At the DFT (PBEsol) level, KMnF3 [#11] (remark: not the ground state) shows a computed Eg of 1.21 eV. According to GW (G₀W₀@r²SCAN), Ge4Se7O [#1] has a computed Eg of 2.58 eV. According to hybrid DFT (HSE06), the (11-20) facet of MoN2 [#187] (slab thickness = 5.8 Å) has a computed Eg of 0.00 eV. According to AM05, 2H-AuAlO2 [P63/mmc] has a computed Eg of 0.70 eV. According to DFT (PBEsol), the (100) surface of Pd3Ni [I4/mmm] (7.6 Å film) has a computed Eg of 0.00 eV. According to DFT (r2SCAN), SrSn2Te3 [#164] has a computed Eg of 0.90 eV. According to DFT (PBEsol), the (11-20) facet of Hf3VAl2C2 [#156] (slab thickness = 7.9 Å) has a computed Eg of 0.00 eV. According to r²SCAN+D3(BJ)-ATM+SOC, the (001) facet of Mg3WN3 [#63] (slab thickness = 4.4 Å) has a computed Eg of 0.24 eV.